{"formula": "short-circuited Mo(110)/Pca2_1-Hf0.5Zr0.5O2(001)/Mo(110) heterostructure", "case": "8 cation layers thick, ordered alloy under +1% biaxial strain, bcc Mo strained to match the film, abrupt interfaces, single domain, polarization relative to cubic fluorite", "xc": "TASK on r²SCAN+rVV10 geometries", "remark": "not checked against measurements", "E⊥ in the film (normal to the film plane, negative if opposing P) [MV/cm]": -2.4}
{"formula": "SrRuO3/t-BaTiO3 (P4mm)/SrRuO3 (001) junction with RuO2-terminated electrodes at zero bias (short circuit)", "case": "17-cation-layer film, BaO termination, biaxial epitaxial strain of -3%, SrRuO3 (cubic perovskite) strained to the film lattice, abrupt monodomain model", "xc": "LDA on r²SCAN+rVV10 geometries", "remark": "not checked against measurements; sensitive to the k-mesh; sensitive to spin; carriers spilled into the film in r2SCAN+rVV10, so barriers and fields reflect a pinned band edge, not the interface", "E⊥ in the film (normal to the film plane, negative if opposing P) [MV/cm]": -3.6}
{"formula": "short-circuited W(110)/Pca2_1-Hf0.5Zr0.5O2(001)/W(110) heterostructure", "case": "8 cation layers thick, ordered alloy under +1% biaxial strain, bcc W strained to match the film, abrupt interfaces, single domain, polarization relative to cubic fluorite", "xc": "TASK on r²SCAN+rVV10 geometries", "remark": "not checked against measurements", "E⊥ in the film (normal to the film plane, negative if opposing P) [MV/cm]": 2.0}
{"formula": "short-circuited HfN(111)/ZrO2(001)/HfN(111) capacitor with a polar Pca2_1 film and Hf-terminated electrodes", "case": "monodomain film of 8 cation layers, rocksalt HfN electrodes strained to the film lattice, sharp interfaces, P relative to cubic fluorite", "xc": "RPBE on r²SCAN+rVV10 geometries", "remark": "not checked against measurements; a band edge is near the Fermi level in r2SCAN+rVV10, so carriers may spill into the film", "E⊥ in the film (normal to the film plane, negative if opposing P) [MV/cm]": -3.6}
{"formula": "a shorted capacitor of wurtzite Al0.67Sc0.33N (0001) between Pt(111) electrodes", "case": "8 cation planes thick, ordered alloy with zigzag chains of the rarer cation, fcc Pt strained to fit the film, abrupt single-domain model, with 1/3 N removed and 1/3 O added for each outermost cation at its top interface, polarized toward the top interface", "xc": "RPBE on r²SCAN+rVV10 geometries", "remark": "not checked against measurements", "E⊥ in the film (normal to the film plane, negative if opposing P) [MV/cm]": -1.7}
{"formula": "short-circuited Ru(0001)/Pca2_1-Hf0.5Zr0.5O2(111)/Ru(0001) heterostructure", "case": "6 cation planes thick, ordered alloy, hcp Ru strained to fit the film, abrupt single-domain model, polarization counted from cubic fluorite, with 1/2 O removed for each outermost cation at its top interface, polarized away from the top interface", "xc": "r²SCAN+rVV10", "remark": "not checked against measurements", "E⊥ in the film (normal to the film plane, negative if opposing P) [MV/cm]": 2.7}
{"formula": "polar orthorhombic HfO2(001) thin film (space group Pca2_1) with nickel-terminated NiSi2(001) top and bottom electrodes shorted together", "case": "film thickness 8 cation planes, fluorite-structured NiSi2 strained in-plane to match the film, atomically sharp interfaces, single-domain state, P measured from cubic fluorite", "xc": "self-consistent HSE06 on r²SCAN+rVV10 geometries", "remark": "not checked against measurements; the electrode is strained by up to 6.7%; a hybrid is unreliable in the metal", "E⊥ in the film (normal to the film plane, negative if opposing P) [MV/cm]": -0.7}
{"formula": "a shorted capacitor of polar (Pca21) Hf0.5Zr0.5O2 (001) between Co-ended CoSi2(001) electrodes", "case": "8 cation planes thick, ordered alloy, fluorite-type CoSi2 strained to fit the film, abrupt single-domain model, polarization counted from cubic fluorite", "xc": "PBEsol on r²SCAN+rVV10 geometries", "remark": "not checked against measurements; the electrode is strained by up to 5.1%", "E⊥ in the film (normal to the film plane, negative if opposing P) [MV/cm]": 6.1}
{"formula": "short-circuited Pt(001)/PbTiO3(001)/Pt(001) capacitor with a tetragonal P4mm film", "case": "17 cation planes thick, ending in TiO2, fcc Pt strained to fit the film, abrupt single-domain model, with Hf in place of all the outermost cations at its top interface, polarized toward the top interface", "xc": "r²SCAN+rVV10", "remark": "not checked against measurements", "E⊥ in the film (normal to the film plane, negative if opposing P) [MV/cm]": 1.8}
{"formula": "a shorted capacitor of polar (Pca21) Hf0.5Zr0.5O2 (111) between Ir(111) electrodes", "case": "8 cation planes thick, ordered alloy, fcc Ir strained to fit the film, abrupt single-domain model, polarization counted from cubic fluorite", "xc": "r²SCAN+rVV10", "remark": "not checked against measurements", "E⊥ in the film (normal to the film plane, negative if opposing P) [MV/cm]": 0.7}
{"formula": "wurtzite-type AlN(0001) layer contacted on both sides by grounded NiSi2(110) electrodes", "case": "monodomain film of 8 cation layers, NiSi2 in the fluorite structure strained to match it, abrupt interfaces", "xc": "PBEsol on r²SCAN+rVV10 geometries", "remark": "not checked against measurements; an electrode reconstructed", "E⊥ in the film (normal to the film plane, negative if opposing P) [MV/cm]": 3.4}
{"formula": "MFM capacitor of tetragonal (P4mm) KNbO3 (001) with its TiC(001) top and bottom electrodes shorted", "case": "16 cation planes thick, ending in NbO2 below and KO above, rock-salt TiC strained to fit the film, abrupt single-domain model, polarized toward the top interface", "xc": "LDA on r²SCAN+rVV10 geometries", "remark": "not checked against measurements; the electrode is strained by up to 8.1%; sensitive to the k-mesh; carriers spilled into the film in r2SCAN+rVV10, so barriers and fields reflect a pinned band edge, not the interface", "E⊥ in the film (normal to the film plane, negative if opposing P) [MV/cm]": -1.8}
{"formula": "shorted Hf0.5Zr0.5O2 FeCAP (Pca21 phase, (001) orientation) with VN(110) on both sides", "case": "8 cation planes thick, ordered alloy, rock-salt VN strained to fit the film, single domain, polarization counted from cubic fluorite", "xc": "r²SCAN+rVV10", "remark": "not checked against measurements; the electrode is strained by up to 6.4%; an electrode reconstructed; an interface reacted", "E⊥ in the film (normal to the film plane, negative if opposing P) [MV/cm]": -1.9}
{"formula": "MFM capacitor of tetragonal (P4mm) BaTiO3 (001) with its TiC(001) top and bottom electrodes shorted", "case": "17 cation planes thick, ending in TiO2, rock-salt TiC strained to fit the film, abrupt single-domain model", "xc": "PBEsol on r²SCAN+rVV10 geometries", "remark": "not checked against measurements; the electrode is strained by up to 8.2%; carriers spilled into the film in r2SCAN+rVV10, so barriers and fields reflect a pinned band edge, not the interface", "E⊥ in the film (normal to the film plane, negative if opposing P) [MV/cm]": -2.3}
{"formula": "SrRuO3/t-PbTiO3 (P4mm)/SrRuO3 (001) junction with RuO2-terminated electrodes at zero bias (short circuit)", "case": "monodomain ferroelectric of 9 cation planes with PbO terminations, cubic-perovskite-type SrRuO3 epitaxially strained to it, atomically sharp interfaces", "xc": "PBEsol on r²SCAN+rVV10 geometries", "remark": "not checked against measurements; the film is so thin that its interfaces distort its middle; a band edge may be pinned at the Fermi level", "E⊥ in the film (normal to the film plane, negative if opposing P) [MV/cm]": -3.5}